Sr2TiPd3As4 in #115 was studied in TM, where its density of states within about 0.4 eV of the Fermi level equals 0.474 states/eV per atom.

Gallium incorporated on the silicon sublattice in ScZr4TiSi4 in #83 (1 out of 16) was studied in DFT-r2SCAN, where its density of states within about 0.4 eV of the Fermi level equals 0.806 states/eV per atom.